Computed values

compound & system & theory & remark & result \\
\hline
elementary step CH3CH(CH3)OH* → CH3CH(CH2)OH* + H* over Mo(110) in the presence of 1.7 adsorbed PhEt molecules per nm² & 1.75 nm² cell, PhEt: ethylbenzene & rev-vdW-DF2 & this method missed its lab check on clean surfaces' barriers; the search may have missed a lower arrangement of the layer & activation energy (Ea) relative to the adsorbed reactant state 0.77 eV \\
the reaction CH3NC(CH3)NCH* → CH3NC(CH3)N* + CH* on Al-terminated NiAl(100) & - & r2SCAN+rVV10//rev-vdW-DF2 & the same calculation in rev-vdW-DF2 missed its lab check & activation energy (Ea) relative to the adsorbed reactant state 0.61 eV \\
reaction Si2Cl6* → 2 SiCl3* on Si-terminated CoSi2(111) precovered with 3.4 acac per nm² & 1.49 nm² cell, acac: acetylacetonate & rev-vdW-DF2 & this method missed its lab check on clean surfaces' barriers; the surface itself rearranges; the layer rearranges into a lower form than its reference; the layer has a lower arrangement that the search missed; counts from the reactant's rearranged layer; the top may be too high, as its layer is in a higher form than the reactant's; the barrier may be too low, as DFT didn't follow the whole path & activation energy (Ea) relative to the adsorbed reactant state 1.48 eV \\
reaction Si2Cl6* → SiCl2SiCl3* + Cl* on Ni-terminated δ-Ni2Si(100) (axes b < a < c) precovered with 3.8 Cl per nm² & 1.05 nm² cell & r2SCAN+rVV10//rev-vdW-DF2 & the same calculation in rev-vdW-DF2 missed its lab check on clean surfaces' barriers; the layer rearranges into a higher form than its reference, and a lower one may exist; DFT didn't follow the whole path & activation energy (Ea) relative to the adsorbed reactant state 0.60 eV \\
N2O(ads) → N2(ads) + O(ads) on acetylacetonate-covered Ir(111) (3.1 ligands/nm²) & 1.61 nm² cell, acac: acetylacetonate & optB88-vdW//rev-vdW-DF2 & the same calculation in rev-vdW-DF2 missed its lab check on clean surfaces' barriers; an adsorbed state may be short-lived; the layer has a lower arrangement that the search missed; the search may have missed a lower arrangement of the layer & activation energy (Ea) relative to the adsorbed reactant state 0.02 eV \\
transfer of one hydrogen atom from Si3H8* to the surface, leaving SiH3SiHSiH3*, on NiSi(111) (Ni/Si-terminated, 2.6 preadsorbed PF3/nm²) & 1.16 nm² cell & RPBE//rev-vdW-DF2 & an adsorbed state may be short-lived; the reactant is unbound in this method, so this means little & activation energy (Ea) relative to the adsorbed reactant state 0.58 eV \\
SiHI2(a) → SiI2(a) + H(a) on Si-terminated Mo3Si(110) predosed to a coverage of 14.8 N atoms/nm² & 1.35 nm² cell & RPBE//rev-vdW-DF2 & the surface itself rearranges; the layer rearranges into a lower form than its reference; the layer has a lower arrangement that the search missed; counts from the reactant's rearranged layer; the top may be too high, as its layer is in a higher form than the reactant's; may include a further rebuilding of the surface; the top lies below the separated reactants or products & activation energy (Ea) relative to the adsorbed reactant state 0.33 eV \\
the reaction COH* → CO* + H* on Hf/N-terminated HfN(100) & - & r2SCAN+rVV10//rev-vdW-DF2 & the same calculation in rev-vdW-DF2 missed its lab check & activation energy (Ea) relative to the adsorbed reactant state 0.88 eV \\
adsorbed Cu(acac)2 → adsorbed Cu(CH3C(O)CHC(CH2)O)(acac) + adsorbed H on Al-terminated θ-CuAl2(001) pre-covered by C2H5 at 2.7 nm⁻² & 1.83 nm² cell, acac: acetylacetonate & RPBE//rev-vdW-DF2 & the surface itself rearranges; it may split as it lands & activation energy (Ea) relative to the adsorbed reactant state 0.89 eV \\
the reaction (CH3)2NNH2* → CH3N(CH2)NH2* + H* on Rh(111) precovered with 2.5 Me-amd per nm² & 1.57 nm² cell, Me-amd: N,N'-dimethylacetamidinate & RPBE//rev-vdW-DF2 & the reactant is unbound in this method, so this means little & activation energy (Ea) relative to the adsorbed reactant state 0.73 eV \\
the reaction SiH3N(CH3)2* → SiH2N(CH3)2* + H* on Si-terminated tetragonal MoSi2(112) precovered with 3.6 (Cp) per nm² & 1.65 nm² cell & RPBE//rev-vdW-DF2 & the layer rearranges into a higher form than its reference, and a lower one may exist; the search may have missed a lower arrangement of the layer; the reactant is unbound in this method, so this means little & activation energy (Ea) relative to the adsorbed reactant state 1.97 eV \\
the reaction RuCp2* → Ru(Cp)* + (Cp)* on Al-terminated RuAl(100) precovered with 16.1 H per nm² & 1.61 nm² cell & RPBE//rev-vdW-DF2 & the saddle is mainly another motion than the bond's breaking & activation energy (Ea) relative to the adsorbed reactant state 1.64 eV \\
the reaction SiH2I2* → SiHI2* + H* on Co/Si-terminated CoSi(100) precovered with 4.3 PF3 per nm² & 1.17 nm² cell & optB88-vdW//rev-vdW-DF2 & the same calculation in rev-vdW-DF2 missed its lab check on clean surfaces' barriers & activation energy (Ea) relative to the adsorbed reactant state 0.48 eV; ETS − E(separately adsorbed products) 0.45 eV; transition-state energy relative to the gas-phase reactant -0.58 eV \\
SiBrCH3* → SiCH3* + Br* on Si-terminated ZrSi2(021) (c < a < b) & - & rev-vdW-DF2 & this method missed its lab check & activation energy (Ea) relative to the adsorbed reactant state 0.19 eV \\
Al(C2H5)3I* → Al(C2H5)2I* + C2H5* step on Al-terminated D0₂₃ ZrAl3(110) & - & rev-vdW-DF2 & this method missed its lab check; an earlier saddle may be higher; a reactant or product has no intact minimum & activation energy (Ea) relative to the adsorbed reactant state 0.42 eV \\
H scission step BH2OC(CH3)(CHC(CH3)(O))* → BHOC(CH3)(CHC(CH3)(O))* + H* on the (10-15) facet of Ru & - & rev-vdW-DF2 & this method missed its lab check; a lower, chelated state may have been missed & activation energy (Ea) relative to the adsorbed reactant state 0.08 eV \\